Calculated properties

* FeTi4 (I4/m, tetragonal): r2SCAN+rVV10 V/N 15.4 Å³/atom
* Ca3Zn3Ga2 (Cmcm): r2SCAN modulus of rigidity (G) 29 GPa, E-modulus 73 GPa
* F5OV2 (P1, triclinic): r2SCAN crystal density 3.53 g/cm³, ΔE vs. competing phases -2 meV atom⁻¹, crystal binding energy relative to isolated atoms 5.23 eV atom⁻¹
* L21 InNi2Zr: r2SCAN, with independent particles 365 nm k value of the film 2.26, refractive index n of the film at 365 nm 3.24
* Ti3OsB4 (Pmmm): r2SCAN crystal density 7.80 g/cm³, ΔE vs. competing phases 11 meV atom⁻¹, crystal binding energy relative to isolated atoms 6.89 eV atom⁻¹, density of states at the Fermi level 0.19 per eV per atom
* CoFe5 (P-3m1, trigonal): r2SCAN ΔHf -0.08 eV atom⁻¹
* Ca2Li3O6Sb (C2/m, monoclinic): r2SCAN r2SCAN electronic dielectric constant 3.22
* S4Sc5Si (I4/m, tetragonal): a learned potential, quasi-harmonic to first order, on a structure that the potential relaxed and DFT didn't thermal expansion coefficient along the c axis at 300 K from a machine-learned potential 11.3 10⁻⁶/K
* Zr3GaO (Cmcm): Meep, on r2SCAN WGP ER (λ = 365 nm) 27.2 dB, wire grid polarizer transmission (365 nm) 65 %
* BaGe6N8 (Imm2): r2SCAN ΔHf -0.36 eV atom⁻¹
* BaCF2O3Zn (P63/m, hexagonal): r2SCAN's bands fitted to HSE06's (with spin-orbit coupling) energy gap Eg of the band structure used, at the HSE06+SOC level 7.14 eV
* OsTm3 (Pnma, orthorhombic): r2SCAN crystal density 11.58 g/cm³, density of states at the Fermi level 0.61 per eV per atom
* Pb3SnTe4 (P4/mmm, tetragonal), gap: own, wavelength: 589, thickness: 500: r2SCAN with independent particles and r2SCANh's gap, where absorption reaches 1 per μm E(α = 1 μm⁻¹) 1.11 eV
* BCoFe (Fmmm, orthorhombic): r2SCAN crystal density 7.89 g/cm³, ΔE vs. competing phases 45 meV atom⁻¹, crystal binding energy relative to isolated atoms 5.39 eV atom⁻¹, density of states at the Fermi level 0.51 per eV per atom
* (01-18) C3NTi3V surface (R3m, rhombohedral): r2SCAN surface energy per unit area 1.58 J/m^2
* orthorhombic distrontium silicide (Pnma, orthorhombic): r2SCAN r2SCAN electronic dielectric constant 12.42
* Ba2Ge2MgO7 (P-421m, tetragonal): HSE06 calculated energy gap 5.52 eV
* (10-12) AlC2Nb3 surface (P63/mmc, hexagonal): r2SCAN surface energy per unit area 2.41 J/m^2
* double perovskite calcium orthotellurate: r2SCAN V/N 13.0 Å³/atom
* Br2Co2SeTe (Pmm2, orthorhombic): r2SCAN+rVV10 net magnetic moment μ 0.00 μB/atom
* Ag7Pt5 (P-3m1, trigonal): vdW-DF3-opt2 net magnetic moment μ 0.00 μB/atom
* GeIn2Te (I-42d, tetragonal), gap: own, wavelength: 589, thickness: 500: r2SCAN calculated energy of the absorption threshold above the fundamental gap 0.08 eV, calculated Kane energy at the minimum direct band gap 9.68 eV, real refractive index (589 nm) 4.57, birefringence (λ = 589 nm) 0.079
* foordite tin niobate: HSE06 (remark: without LO-TO splitting) highest Γ-point phonon frequency 919 cm^-1
* Hf4NiIr (I422): Meep, on r2SCAN WGP ER (λ = 248 nm) 29.7 dB, wire grid polarizer transmission (248 nm) 46 %
* fingerite (Cu11O26V6), gap: HSE06, wavelength: 589, thickness: 500: r2SCAN+U with independent particles and HSE06's gap spread of the absorption onset energy E_onset between polarisations 0.13 eV, α at λ = 589 nm 0.00 per μm, theoretical maximum solar cell efficiency for a film 500 nm thick 2.3 %, independent-particle electronic dielectric constant 4.79, Abbe number 15.6
* CuMnO3SSr2 (P4/nmm, tetragonal): r2SCAN width of the spectral range with hyperbolic behavior 0.00 eV, chroma C* 2, color coordinate L* 48, CIELAB red–green component 0.00, b* (yellowness/blueness) -2, solar absorptance αs (flat surface) 83 %
* CdLaRbTe3 (Cmcm, orthorhombic): r2SCAN+rVV10 ΔHf -1.34 eV atom⁻¹
* Ba3OSb3Ta (Pnma, orthorhombic): Boltzmann equation in r2SCAN+rVV10 wave-like tunneling fraction of the lattice thermal conductivity at 300 K from the Boltzmann transport equation with r2SCAN 7.23 %, highest-to-lowest directional ratio of lattice thermal conductivity κl at 300 K obtained by solving the BTE with r2SCAN force constants 2.54, smallest principal value of the lattice thermal conductivity tensor at 300 K from the Boltzmann transport equation with r²SCAN 0.94 W m⁻¹ K⁻¹, average phonon linewidth-to-frequency ratio at 300 K from the Boltzmann transport equation with r2SCAN 1.64 %, r2SCAN BTE lattice thermal conductivity at 300 K, averaged over x, y and z 1.71 W m⁻¹ K⁻¹
* Ba4GaZn3 (Pmm2, orthorhombic): r2SCAN+rVV10 modulus of rigidity (G) 11 GPa, E-modulus 29 GPa
* BaPd8As4 (I4/m): r2SCAN, from the optical spectrum Drude plasma energy ħω_p 3.32 eV
* CsHg2Se4Tl (I222, orthorhombic): an optimally tuned hybrid with spin-orbit coupling calculated energy gap 2.54 eV
* Mn13Fe2 (P-1), (100) surface: r2SCAN surface energy per unit area 1.93 J/m^2